We ran AM05 on the (001) Cr2TiS4 surface (C2/m) (10.6 Å thick film) and found that its vacuum work function is 4.66 eV.

We ran r²SCAN on the (100) RuPtGeSi surface (P21) (9.6 Å thick film) and found that its vacuum work function is 4.62 eV.

Experiment gives Te (hexagonal, P3121) a work function of 4.95 eV. When the (0001) t-tellurium surface (17.9 Å thick film) is calculated with r²SCAN+rVV10, the vacuum work function is 5.22 eV.

We ran GGA-PBE on the (001) PtPd2 surface (I4/mmm) (11.9 Å thick film) and found that its vacuum work function is 5.06 eV.

Experiment gives InSb (zinc blende, F-43m) a work function of 4.77 eV. When a (100)-oriented surface of InSb (indium antimonide) (Imm2) (11.2 Å thick film) is calculated with GGA-PBE, the vacuum work function is 4.15 eV.

We ran r²SCAN on a (100)-oriented surface of ZrSiS (zirconium silicon sulfide) (P4/nmm) (12.4 Å thick film) and found that its vacuum work function is 4.58 eV.

When the (010) Hf2TiCN2 surface (Imm2) (9.0 Å thick film) is calculated with PBE+rVV10L, the vacuum work function is 2.86 eV.

We ran GGA-PBE on a freestanding sheet of HfNbS4 and found that its vacuum work function is 6.05 eV.

When the (110) B2 YIr surface (14.3 Å thick film) is calculated with LDA, the vacuum work function is 3.50 eV.

We ran optB86b-vdW on the (001) rock-salt lutetium bismuthide surface (Fm-3m) (15.3 Å thick film) and found that its vacuum work function is 4.16 eV.

We ran GGA-PBEsol on a slab model of the (001) surface of LuN (lutetium nitride) (around 10 Å in thickness) (remark: doubtful) and found that its vacuum work function is 2.94 eV.

When a freestanding sheet of Janus PtSSe (P3m1) (3-layer stack) is calculated with PBE+D3(BJ), the vacuum work function is 5.63 eV.

When the (001) surface of Ag (Fm-3m) is measured, the work function is 4.64 eV (fcc, single crystal, (001) face). We ran LDA on a (001)-oriented surface of Ag (silver) (8.1 Å thick film) and found that its vacuum work function is 4.64 eV.

We ran GGA-PBE on a (100) film of TiMoSi2 (about 8 Å thick (on the ordered crystal's own axes), with Hf for the outermost Ti) and found that its vacuum work function is 3.99 eV.

We ran GGA-PBEsol on a (100)-oriented surface of NbO2 (niobium dioxide) (C2/m) (6.1 Å thick film) and found that its vacuum work function is 2.84 eV.

When a slab model of the (10-10) surface of Sr (strontium) (thickness ≈ 11 Å, Mg substituted for the outermost Sr) is calculated with r²SCAN, the vacuum work function is 2.91 eV.

We ran LDA on the (11-20) Ti2ZrCN2 surface (P3m1) (9.3 Å thick film) and found that its vacuum work function is 3.17 eV.

When the (010) Nb2VSn surface (Ama2) (7.3 Å thick film) is calculated with r²SCAN, the vacuum work function is 4.52 eV.

We ran GGA-PBE on the (010) CuAl3 surface (C2/m) (8.3 Å thick film) and found that its vacuum work function is 4.00 eV.

We ran PBE+D3(BJ) on a sheet of 1T-PtSe2 (P-3m1) (5 layers) and found that its vacuum work function is 4.79 eV.

When a slab model of the (0001) surface of MgAl2 (t_film ≈ 7 Å, surface ∥ parent {111}_cubic) is calculated with GGA-PBEsol, the vacuum work function is 4.11 eV.

We ran LDA on a (0001)-oriented surface of VGe2 (vanadium digermanide) (P6222) (6.6 Å thick film) and found that its vacuum work function is 4.53 eV.

When the (100) surface of Hf5C2N3 (R-3m) (5.6 Å film) is calculated with GGA-PBEsol, the vacuum work function is 4.63 eV.

We ran PBE+D3(BJ) on a sheet of Ge2RhVTe6 (R3) (1 layer) and found that its vacuum work function is 4.78 eV.

When a (110) film of PdAl (about 9 Å thick, with Ca for the outermost Al) is calculated with GGA-PBE, the vacuum work function is 1.63 eV.

Experimentally, NbN (phase not stated) has a work function of 3.92 eV. When the (11-20) WC-type niobium nitride surface (8.8 Å thick film) is calculated with GGA-PBEsol, the vacuum work function is 4.14 eV.

When the (110) HfPtBi surface (I4mm) (9.7 Å thick film) is calculated with GGA-PBE, the vacuum work function is 3.96 eV.

When the (001) Zr2Ag surface (I4/mmm) (17.9 Å thick film) is calculated with GGA-PBE, the vacuum work function is 3.84 eV.

We ran r²SCAN on the (110) TaNbRu2 surface (P4/mmm) (4.3 Å thick film) and found that its vacuum work function is 4.41 eV.

When a freestanding sheet of NbWN2Cl2 (Cm) (2-layer stack) is calculated with LDA (remark: doubtful), the vacuum work function is 4.16 eV.

When the (100) TaMo surface (Cmmm) (8.0 Å thick film) is calculated with GGA-PBEsol, the vacuum work function is 3.99 eV.

When ZrN (Fm-3m) is measured, the work function is 3.9 eV. When the (001) surface of rock-salt ZrN (Fm-3m) (9.1 Å film) is calculated with rVV10, the vacuum work function is 2.59 eV.